{"formula": "dried amorphous SiO2, with strained, exposed Si and 1.4 free OH per nm²", "case": "band of the bend of OH bonded to Si (one mode per cell) at the reacting site before the step O-H* + HfCl4 → O-HfCl3* + HCl, 1.5 nm² cell", "xc": "DFT-PBEsol", "remark": "not checked against measurements; one small patch, and a learned potential made the glass", "IR intensity per cell with the field normal to the surface [km/mol]": 54}
{"formula": "surface reaction Rh(acac)3(ads) → Rh(acac)2(ads) + acac(ads) on Rh(211) at an initial O coverage of 5.6 nm⁻²", "case": "1.78 nm² cell, acac: acetylacetonate", "xc": "optB88-vdW//rev-vdW-DF2", "remark": "the same calculation in rev-vdW-DF2 missed its lab check on clean surfaces' barriers; DFT didn't follow the whole path", "activation barrier relative to the adsorbed reactant [eV]": 1.05}
{"formula": "beta-gallium sesquioxide", "sg": "C2/m, No. 12", "case": "W replacing Ga, charge 0, spin 3/2, on the Ga site with 6 O at a mean 2.00 Å, about Cs symmetry, nucleus: O with 2 Ga at 1.82 Å and 1 W at 2.07 Å, 2.07 Å from the atom with the most spin", "xc": "DFT-HSE06", "isotropic part of the ¹⁷O hyperfine tensor [MHz]": 1.49, "electron–nuclear dipolar coupling constant T for ¹⁷O (A∥ = A_iso + 2T) [MHz]": -1.86, "CQ(¹⁷O) [MHz]": 6.17, "asymmetry of the EFG tensor": 0.27, "spin-up minus spin-down electron count in the atom's Voronoi cell [electrons]": 0.112, "s-orbital spin population in the atom's PAW sphere [electrons]": -0.001}
{"formula": "the reaction CHC(CF3)O* → CC(CF3)O* + H* on Ir(100)", "xc": "r²SCAN+rVV10//rev-vdW-DF2", "remark": "not checked against measurements", "ΔE_rxn (species adsorbed separately) [eV]": 0.26}
{"formula": "reaction Ru(chd)(CO)* → Ru(CO)* + chd* on Al/Ru-terminated RuAl(110)", "case": "chd: 1,3-cyclohexadiene", "xc": "rev-vdW-DF2", "remark": "this method puts whole depositions too far uphill", "ΔE_rxn (species adsorbed separately) [eV]": 0.63}
{"formula": "low-density amorphous InGaZnO4 (5.53 g/cm³)", "case": "O atom (of a hydroxyl; neighbours Ga at 1.90 Å (which has 5 O), Zn at 2.10 Å (4 O), Zn at 2.13 Å (4 O); H at 0.993 Å; 0.99 Å from the defect) at interstitial H (charge +1; as a hydroxyl; nearest metals Ga at 2.3 Å, Zn at 2.4 Å, Zn at 2.5 Å, Zn at 2.5 Å and Ga at 2.9 Å), 1 eV broadening, energy scale calibrated to ZnO's measured peak", "xc": "r²SCAN with half a core hole", "remark": "not checked against measurements; a learned potential made the glass", "absorption cross-section at the only O K-edge peak [Mb]": 1.90}
{"formula": "hexagonal IrAl3", "sg": "P63/mmc, No. 194", "case": "Na3As-type structure, in tension along [10-10], other stresses relaxed", "xc": "DFT-r2SCAN", "volume change at 13.1% tensile strain [%]": 6.2, "volume change at 13.4% tensile strain [%]": 6.0, "volume change at 13.8% tensile strain [%]": 5.9, "volume change at 15% tensile strain [%]": 5.1}
{"formula": "Ni2Si", "sg": "Pnma", "case": "interstitial V", "xc": "optB86b-vdW on r²SCAN geometries", "remark": "not checked against measurements; it pushes an atom of Ni off its site", "E_sol(V) vs. bulk V [eV]": 3.29}
{"formula": "V_O + H near the interface of amorphous Al2O3 on beta-Ga2O3(-201)", "case": "3.3 Å into the β-Ga2O3 from interface 1", "xc": "DFT-r2SCAN", "remark": "one site in one model; shallow levels aren't counted; the passivant doesn't stay bonded at the defect", "stable defect charge with Fermi energy at the valence band top of β-Ga2O3 [e]": 3, "lowest-formation-energy charge state, EF at CBM of β-Ga2O3 [e]": 1}
{"formula": "F at a subsurface interstitial site of Ru(0001)", "case": "the most weakly bound atom of an adsorbed layer of 5.2 F atoms/nm² (3 per cell), with the others left on the surface, most stable site 2.15 to 4.3 Å deep", "xc": "rev-vdW-DF2", "remark": "metastable, as a structure with a displaced host atom lies lower", "h_F above the clean-surface top atomic plane [Å]": -3.35, "shortest F–Ru distance [Å]": 2.04, "minimum separation between this F and the remaining F adatoms [Å]": 6.94, "partial charge on F from Bader analysis [e]": -0.72}
{"formula": "aqueous Si-Si bond oxidation by H2O2 with added HF in the SiHF2-SiH3 cluster used to model silicon", "case": "3 further explicit waters, etchant at 1 mol/L, its parts already together, multistep oxidation", "xc": "ωB97M-V/SMD//B3LYP-D4", "remark": "this method missed its lab check", "electronic energy of the pre-reaction complex with respect to the separated reactants [kJ mol⁻¹]": -31.1, "electronic energy of the first transition state (Si–O bond formation with hydrogen transfer) with respect to the isolated reactants [kJ mol⁻¹]": -14.6, "electronic energy of the intermediate (IM, adduct) relative to the separated-reactant asymptote [kJ mol⁻¹]": -18.3, "electronic energy of the second transition state relative to the separated reactants (2 Si-O bonds form, Si-Si breaks and O-O breaks) [kJ/mol]": 11.5, "relative electronic energy of the product complex (separated reactants set to zero) [kJ mol⁻¹]": -618.7}
{"formula": "non-crystalline In-Zn oxide of metal composition In:Zn = 1:5", "case": "O atom (neighbours Zn at 2.07 Å (which has 4 O), In at 2.11 Å (4 O), In at 2.12 Å (4 O), Zn at 2.23 Å (4 O); 2.32 Å from the defect) at an O vacancy (charge +2; the missing O was bonded to 3 In and 1 Zn; nearest metals In at 2.3 Å, In at 2.4 Å, In at 2.7 Å, Zn at 2.8 Å and Zn at 3.2 Å)", "xc": "DFT-r2SCAN", "remark": "such values missed their lab check; a learned potential made the glass", "nuclear quadrupole coupling constant C_Q of ¹⁷O [MHz]": 4.62, "asymmetry ηQ of the quadrupole coupling tensor": 0.27}